First-principles data

Task: estimate the PBE result for ZrGe2O6 (C222).
Answer: calculated band gap 4.2 eV

Task: estimate the PBEsol result for FePtNi6 (P4/mmm) (+3% biaxial strain in the (001) plane).
Answer: calculated band gap 0.0 eV